When a neutral S vacancy defect (site 2 of 3) in NbW$_2$S$_3$Te$_3$ (space group Cm, no. 8) (pure-element reservoirs, 27-atom supercell) is calculated with r2SCAN+rVV10, the formation energy is 3.36 eV.